Simulation summary

| crystal | case | theory | remark | result |
|---|---|---|---|---|
| the aqueous equilibrium [Cu(C2H3O2)(H2O)5]⁺ + C2H3O2⁻ ⇌ [Cu(C2H3O2)2(H2O)3] + 2 H2O | ligand, in any protonation state: acetate | PBE0-D3(BJ)/SMD//B3LYP-D4 with 12 explicit outer waters | the same calculation in ωB97M-V/SMD missed its lab check; the method's mean absolute error on like measurements is 2.2 log units | common logarithm of the equilibrium binding constant at 25 °C 2.9 |
| [Fe(H2O)6]³⁺ + C2H7NO ⇌ [Fe(C2H7NO)(H2O)5]³⁺ + H2O in water | ligand, in any protonation state: ethanolamine | PBE0-D3(BJ)/SMD//B3LYP-D4 with no outer waters | the same calculation in ωB97M-V/SMD missed its lab check; the method's mean absolute error on like measurements is 8.8 log units | common logarithm of the equilibrium binding constant at 25 °C 14.6 |
| formation of the neutral complex [Cd(SO4)(H2O)5] from [Cd(H2O)7]²⁺ and SO4²⁻ with release of 2 H2O in aqueous solution | ligand, in any protonation state: sulfate | PBE0-D3(BJ)/SMD//B3LYP-D4 with 12 explicit outer waters | the same calculation in ωB97M-V/SMD missed its lab check; the method's mean absolute error on like measurements is 2.2 log units | common logarithm of the equilibrium binding constant at 25 °C 7.0 |
| formation of the neutral complex [Cu(C3H2O4)(H2O)3] from [Cu(H2O)6]²⁺ and C3H2O4²⁻ with release of 3 H2O in aqueous solution | ligand, in any protonation state: malonate | ωB97M-V/SMD//B3LYP-D4 with 12 explicit outer waters | this method missed its lab check; the method's mean absolute error on like measurements is 1.8 log units | common logarithm of the equilibrium binding constant at 25 °C 9.5; standard Gibbs free energy of reaction at 25 °C -54.1 kJ/mol |
| the aqueous equilibrium [Ni(H2O)6]²⁺ + C3H5O3⁻ ⇌ [Ni(C3H5O3)(H2O)4]⁺ + 2 H2O | ligand, in any protonation state: L-lactate | r2SCAN-D4/SMD//B3LYP-D4 with 12 explicit outer waters | the same calculation in ωB97M-V/SMD missed its lab check; the method's mean absolute error on like measurements is 1.9 log units | common logarithm of the equilibrium binding constant at 25 °C 6.8 |
| aqueous equilibrium [Mg(H2O)6]²⁺ + C2H4O7P2⁴⁻ ⇌ [Mg(C2H4O7P2)(H2O)4]²⁻ + 2 H2O | ligand, in any protonation state: 1-hydroxyethane-1,1-diphosphonate | ωB97M-V/SMD//B3LYP-D4 with 12 explicit outer waters | this method missed its lab check; the method's mean absolute error on like measurements is 1.8 log units | common logarithm of the equilibrium binding constant at 25 °C 10.4; standard Gibbs free energy of reaction at 25 °C -59.6 kJ/mol |
| aqueous equilibrium [Cd(HO2)2(H2O)4] + HO2⁻ ⇌ [Cd(HO2)3(H2O)2]⁻ + 2 H2O | ligand, in any protonation state: peroxide | LC-ωPBE-D3(BJ)/SMD//B3LYP-D4 with no outer waters | the same calculation in ωB97M-V/SMD missed its lab check; the method's mean absolute error on like measurements is 8.8 log units | common logarithm of the equilibrium binding constant at 25 °C 7.5 |
| [Cu(H2O)6]²⁺(aq) + C3H3NS(aq) ⇌ [Cu(C3H3NS)(H2O)5]²⁺(aq) + H2O | ligand, in any protonation state: thiazole | r2SCAN-D4/SMD//B3LYP-D4 with no outer waters | the same calculation in ωB97M-V/SMD missed its lab check; the method's mean absolute error on like measurements is 8.8 log units | common logarithm of the equilibrium binding constant at 25 °C 3.0 |